First-principles data

formula & system & method & remark & ω_max of H (harmonic) [cm⁻¹] & net Bader charge of H [e] \\
\hline
H_i in a-In-Hf-O (In:Hf = 5:1) & charge -1, with H bonded to In at 2.01 Å, In at 2.03 Å, and 2.41 Å from the nearest O & r²SCAN & a learned potential made the glass; this method's wavenumbers just missed their lab check & 1174 & -0.52 \\
interstitial hydrogen in amorphous indium tin zinc oxide (In:Sn:Zn = 1:1:1) & charge -1, with H bonded to In at 1.74 Å, Zn at 2.22 Å, and 2.39 Å from the nearest O & r²SCAN & a learned potential made the glass; this method's wavenumbers just missed their lab check & 1745 & -0.39 \\